First-principles data

| crystal | system | functional | work function φ [eV] |
|---|---|---|---|
| hafnium silicide Hf3Si2 | (101) slab, t ≈ 8 Å, outermost Hf atoms replaced with Zr | HSE06 | 3.6 |